Formula  Space group  System  expt.  Theory  Result
Ac4CoCl5  C2/m  -  -  DFT-r2SCAN  unit-cell parameter a 9.576 angstrom; unit-cell parameter b 17.61 angstrom; c-axis lattice parameter 4.104 angstrom
TaNbAsP  Cc  Pb substituting for As (site 1 of 2), 1 in 8  -  DFT-r2SCAN  unit-cell parameter a 9.687 angstrom; unit-cell parameter b 9.681 angstrom; c-axis lattice parameter 6.258 angstrom; average distance from the dopant site to its 6 nearest neighbors 2.754 angstrom; relative change in mean atomic volume 1.679 %
Pb3SnS2Se2  P-1  Bi substituting for Pb (next to 4 S and 2 Se), 1 in 12  -  DFT-r2SCAN  unit-cell parameter a 4.250 angstrom; unit-cell parameter b 7.414 angstrom; c-axis lattice parameter 7.414 angstrom; average distance from the dopant site to its 6 nearest neighbors 2.909 angstrom; relative change in mean atomic volume 0.078 %
In  P63/m  -  In (face-centred tetragonal, I4/mmm): density 7.31 g/cm³ (293 K)  DFT-PBEsol  unit-cell parameter a 8.852 angstrom; c-axis lattice parameter 4.830 angstrom; calculated density 6.980 g/cm³; avg. NN distance rNN 3.112 angstrom; min. internuclear distance 3.037 angstrom